Calculated properties

(11-20) Al₃Ni₂CoRu₂ surface (R3m), 10.2 Å film by HSE06 (remark: doubtful: it includes the strain energy of another functional's geometry) => surface energy 2.05 J/m²
Ti₂WSi₂C₅ (R3m), point defect N_C (site 5 of 5), 20% N by SCAN => density of states within about 0.4 eV of the Fermi level 0.244 states/eV per atom